Simulation summary

Calculations on AcClS [F-43m] (+0.5% biaxial strain in the (111) plane) with r2SCAN yield a static εr of 12.0.
With rev-vdW-DF2, we obtain for AlSeSi [R-3m] a C13 of 12.08 GPa, a C33 of 41.09 GPa, a C44 of 10.78 GPa and a Voigt-Reuss-Hill Poisson ratio ν_VRH of 0.248.
With PET-OMAD-S+D3(BJ) (machine-learned potential), we obtain for S3SiTl [P-31m] (+0.5% biaxial strain in the (0001) plane) a strain energy per atom of 0.384 meV/atom and an average in-plane stress (σxx + σyy)/2 (tensile > 0) of 0.595 GPa.
Calculations on Au2Cl3Na [I4/mmm] with HSE06 (remark: doubtful: it relaxed to a cell whose proportions differ from the given one's by over 8%) yield a volume of 29.4 Å³/atom.
Calculations on AgBi2K2Rb3 [R-3m] with r2SCAN yield a conduction-band effective mass of 0.14 mₑ.
Calculations on Ir2Ru [I4/mmm] with PBEsol+DMFT yield a largest long-lived d-shell local moment in the paramagnetic state of 0.102 Bohr magnetons, a max. d-shell μ_inst of 1.583 Bohr magnetons and a quasiparticle mass renormalisation of 1.072.
Calculations on Ag2Al2O3S [Pc] with HSE06 yield a highest Γ-point phonon frequency of the simulation cell of 901.1 cm-1 and a mixing energy relative to AgAlO2 and AgAlS2 in the Pna21 structure of -4.133 meV/atom.
Calculations on Al6As2PSb3 [P3m1] (+1.5% biaxial strain in the (0001) plane, other dimensions held) with HSE06 yield a calculated band gap Eg of 0.91 eV.